Formula; Space group; System; Functional; Remark; CQ(⁶⁹Ga) [MHz]; Spin density integrated over the atom's Voronoi cell [electrons]
wurtzite GaN; -; (In(Ga) + Li(Ga)) complex, charge 0, spin 1, about C1 symmetry, nucleus: Ga with 4 N at 1.93 to 1.95 Å, 3.32 Å from the atom with the most spin; r2SCAN on HSE06 geometries; -; 11.6; -0.006
β-Ga2O3; C2/m; (Ti(Ga) + V(Ga)) complex, charge +1, spin 1/2, on the Ga site with 4 O at a mean 1.84 Å and the Ga site with 4 O at a mean 1.84 Å, about C2 symmetry, nucleus: Ga with 4 O at 1.82 to 1.87 Å, 3.53 Å from the atom with the most spin, mean of 2 alike; PBEsol on HSE06 geometries; "the ground state is unsure; may be spin-contaminated"; -22.5; 0.002
alpha-Al2O3; R-3c; C on O's site next to Ga on Al's site, charge -1, spin 1/2, about C1 symmetry, nucleus: Ga with 1 C at 1.86 Å and 5 O at 1.92 to 2.20 Å, part of the defect, 1.86 Å from the atom with the most spin; r2SCAN on HSE06 geometries; -; -57.4; 0.013